Simulation summary

columbite-type ZnV2O6 was studied in Meep, on r2SCAN+U with the gap of HSE06, where its wire-grid polarizer extinction ratio at 248 nm equals 42.7 dB and its optical transmission through the wire-grid polarizer (WGP) at 248 nm equals 41 %.
indium niobium oxide (In2Nb4O11) (space group No. 167) was studied in Meep, on r2SCAN with the gap of HSE06, where its wire-grid polarizer extinction ratio at 248 nm equals 55.0 dB and its optical transmission through the wire-grid polarizer (WGP) at 248 nm equals 40 %.
Within Meep, on r2SCAN with the gap of HSE06, SrCaPbMoO6 (space group No. 7) is found to have a wire-grid polarizer extinction ratio at 248 nm of 25.5 dB and an optical transmission through the wire-grid polarizer (WGP) at 248 nm of 49 %.
lithium hafnium molybdenum oxide (Li2HfMoO6) (space group No. 146) (gap: HSE06, wavelength: 248, period: 100, width: 30, height: 150) was studied in Meep, on r2SCAN with the gap of HSE06, where its wire-grid polarizer extinction ratio at 248 nm equals 45.3 dB and its optical transmission through the wire-grid polarizer (WGP) at 248 nm equals 38 %.
Within Meep, on r2SCAN, Co13Al11 (space group P4/mmm) is found to have a wire-grid polarizer extinction ratio at 248 nm of 46.3 dB and an optical transmission through the wire-grid polarizer (WGP) at 248 nm of 42 %.
LiSr2ReO6 (space group I4/m) was studied in Meep, on r2SCAN with the gap of HSE06, where its wire-grid polarizer extinction ratio at 248 nm equals 28.6 dB and its optical transmission through the wire-grid polarizer (WGP) at 248 nm equals 45 %.
Within Meep, on r2SCAN+rVV10 with the gap of HSE06, AgBi4Cu3O4S4 (space group No. 111) is found to have a wire-grid polarizer extinction ratio at 248 nm of 46.9 dB and an optical transmission through the wire-grid polarizer (WGP) at 248 nm of 38 %.
Within Meep, on r2SCAN, lithium scandium selenide (LiSc3Se4) (space group No. 139) is found to have a wire-grid polarizer extinction ratio at 248 nm of 35.5 dB and an optical transmission through the wire-grid polarizer (WGP) at 248 nm of 44 %.
Within Meep, on r2SCAN with the gap of HSE06, Mg2GeTe4 (space group No. 62) is found to have a wire-grid polarizer extinction ratio at 248 nm of 42.0 dB and an optical transmission through the wire-grid polarizer (WGP) at 248 nm of 41 %.
lithium silver telluride (Li4Ag2Te3) (space group No. 164) was studied in Meep, on r2SCAN+D4 with the gap of HSE06, where its wire-grid polarizer extinction ratio at 248 nm equals 43.5 dB and its optical transmission through the wire-grid polarizer (WGP) at 248 nm equals 34 %.
Within Meep, on r2SCAN with the gap of HSE06, Pt3P3S3Cl (space group No. 9) is found to have a wire-grid polarizer extinction ratio at 248 nm of 44.7 dB and an optical transmission through the wire-grid polarizer (WGP) at 248 nm of 41 %.
palladium selenide (PdSe) (space group No. 84) was studied in Meep, on r2SCAN, where its wire-grid polarizer extinction ratio at 248 nm equals 25.1 dB and its optical transmission through the wire-grid polarizer (WGP) at 248 nm equals 44 %.